{"compound": "NiFe", "space_group": "P42/mmc", "system": "started as Pmmm", "method": "LDA", "remark": "doubtful: it includes the strain energy of another functional's geometry", "energy relative to the P42/mmc structure [meV/atom]": 1.44}
{"compound": "AuVTi2", "space_group": "P4/mmm, #123", "method": "PBEsol+SOC", "remark": "doubtful: it includes the strain energy of another functional's geometry", "energy relative to the P42/mmc structure [meV/atom]": 48.47}